Formula  Symmetry  Case  Theory  E_vac − E_CBM [eV]
CdZn2S3  P31m  (10-10) surface, 11.7 Å film  hybrid DFT (HSE06)  3.49
Ag2BiSbSe4  Imma  (110) surface, 5.7 Å film  DFT (r2SCAN)  3.51
Cd4Te5Zn(100) surface  I-4  10.1 Å thick film  DFT (PBEsol)  4.10
Ga3InPSb3(010) surface  P1  4.3 Å thick film  DFT (PBEsol)  3.82
TlCuZrSe3  Cmcm  (110) surface, 11.0 Å film  HISS+SOC  3.91
CNa(010) surface  Immm  8.1 Å thick film  HSE12  1.54
YWN3  C2/c  (001) surface, 11.6 Å film  HSEsol  3.71
BrCl4Na5(010) surface  C2/m  6.0 Å thick film  HISS  1.66